P63mc phase of ZnO incorporating 1.2×10²¹ Se atoms per cm³ in place of 2.78% of its O atoms, without spin-orbit coupling, periodic arrangement of neutral dopant atoms, undoped bulk r2SCAN cell dimensions | HSE06 on r2SCAN geometries (remark: not checked against measurements) | dopant scattering strength for electrons 1.05 eV from the band edge at scattering vector 0.60 Å⁻¹, as rms matrix element times cell volume: 46 eV Å³
InGaZnO4 (R3m) with Zr on 11.1% of the Zn sites (1.4×10²¹ cm⁻³), crystal with Ga and Zn in separate layers, periodic array of neutral dopants, at the undoped r2SCAN lattice, no spin-orbit coupling | HSE06 on r2SCAN geometries (remark: not checked against measurements) | dopant scattering strength for electrons 1.51 eV from the band edge at scattering vector 0.73 Å⁻¹, as rms matrix element times cell volume: 9 eV Å³
InGaZnO4 (R3m) with Tl on 6.25% of the In sites (7.7×10²⁰ cm⁻³), crystal with Ga and Zn in separate layers, periodic array of neutral dopants, at the undoped r2SCAN lattice, no spin-orbit coupling | r²SCAN (remark: not checked against measurements) | dopant scattering strength for electrons 1.09 eV from the band edge at scattering vector 0.60 Å⁻¹, as rms matrix element times cell volume: 130 eV Å³
Zr-doped SnO₂ (P42/mnm, 3.12% of Sn sites substituted, 8.6×10²⁰ cm⁻³), without spin-orbit coupling, periodic arrangement of neutral dopant atoms, undoped bulk r2SCAN cell dimensions | LAK on r2SCAN geometries (remark: not checked against measurements) | dopant scattering strength for electrons 1.28 eV from the band edge at scattering vector 0.66 Å⁻¹, as rms matrix element times cell volume: 68 eV Å³